## BaK₄I₅ [#129]
r2SCAN results
net magnetic moment: 0.10 μB/atom

## Ca3Ni6B2 [R-3m]
PBE results
net magnetic moment: 0.00 μB/atom

## RhCdF₆ [#148]
r2SCAN results
remark: the magnetic order is undecided
net magnetic moment: 0.12 μB/atom

## BiSrF₅ [#194]
PBE results
net magnetic moment: 0.00 μB/atom